First-principles data

Fe₂Ba₂Ge₂N [C2/m, monoclinic]
functional: r²SCAN
states at the Fermi level: 0.40 per eV per atom

ZrNiTeO₆ [P3̄1c, trigonal]
functional: r2SCAN+U
hole mass (in the ab plane): 7.1 m_e
hole mass (along c): 1.6 m_e

YbCuBi [P63mc]
functional: r²SCAN
states at the Fermi level: 0.18 per eV per atom

MnFeSiO4 [Pnma]
functional: r2SCAN+U
electron density of states mass: 0.46 m_e
effective density of conduction states at 300 K: 7.9e+18 per cm³
distance to the next conduction band of its spin: 0.76 eV
hole mass: 13 m_e
hole density of states mass: 7.5 m_e
effective density of valence states at 300 K: 5.2e+20 per cm³

Co₂TiZr [Cmcm, orthorhombic]
functional: r²SCAN
reflectance (450 nm): 52 %
reflectance (550 nm): 48 %
reflectance (633 nm): 48 %
reflectance (650 nm): 47 %

AuSiTe [C2/m, monoclinic]
functional: r2SCAN+rVV10
formation energy: 0.01 eV/atom

Co3B [Pnma]
functional: r²SCAN
site moments (B): -0.10 μB

InPd₆V [P4/mmm, tetragonal]
functional: r²SCAN
remark: metallic, and in good metals electrons carry most of the heat
bulk over shear modulus: 2.78
longitudinal sound speed: 4.80 km/s
transverse sound speed: 2.37 km/s
mean sound speed: 2.66 km/s
Debye temperature: 319 K
minimum lattice thermal conductivity: 0.86 W/(m K)

YLaNa₂S₄ [P2/m, monoclinic]
functional: r²SCAN
volume: 24.1 Å³/atom

Pu₂UK₂Se₆ [C2/m, monoclinic]
functional: r2SCAN+rVV10
formation energy: -1.74 eV/atom

FeC₆O₂N₆H₈ [C2/m, monoclinic]
functional: HSE
theoretical band gap: 3.57 eV

RhCoZrSc [F4̄3m, cubic]
functional: r²SCAN
states at the Fermi level: 0.37 per eV per atom

SrCa5Mg3 [P63/mcm]
functional: r²SCAN
wavelength (dip in reflectance): 390 nm
reflectance (dip in reflectance): 43 %

RbAgZnTe2 [Cmme]
functional: r2SCAN+rVV10
hole mass (along b): 0.44 m_e
hole mass (along a): 0.75 m_e
hole mass (along c): 2.0 m_e

ScFe₂Ba₃O₉ [P3̄m1, trigonal]
functional: r2SCAN+U
states at the Fermi level: 0.25 per eV per atom

NbNaCs₂F₆ [Fm3̄m, cubic]
functional: r²SCAN
formation energy: -3.07 eV/atom

Mn₂Rb₃I₂Cl₅ [I4/mmm, tetragonal]
functional: r2SCAN+U+rVV10
electrons per atom (filled shells, Rb 4p): 6.0
band centre from the valence band top (filled shells, Rb 4p): -9.35 eV
electrons per atom (filled shells, Mn 3d): 5.2
band centre from the valence band top (filled shells, Mn 3d): -3.01 eV
electrons per atom (filled shells, I 5p): 5.7
band centre from the valence band top (filled shells, I 5p): -0.65 eV

VRh6Pt5 [Cmmm]
functional: r²SCAN
permittivity at 633 nm (ε1): -31
permittivity at 633 nm (ε2): 35

CdLiPS₄ [I4̄, tetragonal]
functional: r²SCAN
electron mass (in the ab plane): 2.3 m_e
electron mass (along c): 0.79 m_e

HfGaRbBr₆ [P3̄1c, trigonal]
functional: r2SCAN+rVV10
mean Bader charge (Rb): 0.86 e
mean Bader charge (Ga): 0.71 e
mean Bader charge (Hf): 2.32 e
mean Bader charge (Br): -0.65 e

AgCaF₆ [C2/m, monoclinic]
functional: r2SCAN shifted to the HSE06 gap
theoretical onset above band gap: 0.09 eV
onset of direct absorption at 10 per μm: 2.25 eV
efficiency of an ideal solar cell 0.5 μm thick by direct absorption: 18.4 %

Ca4Pt2Au [R-3m]
functional: r²SCAN
formation energy: -0.85 eV/atom

Dy₂C₃O₉ [I2₁3, cubic]
functional: r2SCAN shifted to the HSE06 gap
remark: 4f levels left out
refractive index at long wavelengths: 1.63
electronic permittivity: 2.66
refractive index at 589 nm: 1.65
Abbe number: 61
onset of direct absorption at 1 per μm: 7.86 eV
theoretical onset above band gap: 0.09 eV

CaPt2Al2 [I4/mmm]
functional: r²SCAN
elastic constant (C11): 136 GPa
elastic constant (C12): 87.9 GPa
elastic constant (C13): 96.9 GPa
elastic constant (C33): 176 GPa
elastic constant (C44): 37.5 GPa
elastic constant (C66): 39.6 GPa